Simulation summary

crystal & system & theory & remark & core-level O 1s binding-energy shift (relative to the same atom without the defect) [eV] \\
\hline
SiO2 on GaN(1-100) & O atom (bonded to 1 H at 0.97 Å, 1 Si at 1.71 Å and 1 Ga at 2.00 Å; 1.7 Å from the defect's centre; 0.9 Å into the amorphous SiO2 from the interface) at a Ga dangling bond (backed by three N) with added H (charge +2; 0.3 Å into the amorphous SiO2 from the interface) in a stack & HSE06 ΔSCF & atoms' shifts narrowly missed their lab check; one small model of the interface; the passivant doesn't stay bonded at the defect; a bond of the stack has broken; the defect has rebonded away from its first site & 4.45 \\
Si(001) with an overlayer of SiO$_2$ & O atom (bonded to 2 Si at 1.64 to 1.65 Å with an angle of 153°; 3.9 Å from the defect's centre; 0.3 Å into the Si from the interface) at a Si dangling bond (backed by three Si, a model of the Pb1 centre) with added S (charge 0; spin moment 1 μB; 0.3 Å into the Si from the interface) in a stack & r2SCAN ΔSCF on HSE06 geometries & atoms' shifts narrowly missed their lab check; one small model of the interface; the mean of any spin-split line & -0.08 \\